Simulation summary

Compound & System & Method & Remark & Number of unpaired electrons per defect of charge +3 & Number of unpaired electrons per defect of charge +2 & Number of unpaired electrons per defect of charge +1 & Number of unpaired electrons per defect of charge 0 & Number of unpaired electrons per defect of charge -1 & m_loc(Mo), q = +3, PAW-sphere projection [μ_B] \\
\hline
4H-silicon carbide & Mo incorporated on the C sublattice, on the 2b site with 4 Si neighbours at a mean 1.88 Å & r²SCAN & the spin is unsure & 1 & 0.0 & 1 & 0.0 & 1 & 0.66 \\